Simulation summary

Crystal; System; Functional; Remark; Isotropic part of the ¹⁷O hyperfine tensor [MHz]; Anisotropic part b of the ¹⁷O hyperfine interaction (A∥ = a_iso + 2b) [MHz]
baddeleyite-type HfO2; S_O–Cu_i pair, charge +2, spin 1/2, on the O site with 3 Hf at a mean 2.08 Å, about C1 symmetry, nucleus: O with 3 Hf at 2.08 to 2.10 Å, 4.67 Å from the atom with the most spin; r2SCAN on HSE06 geometries; in a test radical the isotropic part was over 25% off the all-electron value; -7.08; -3.25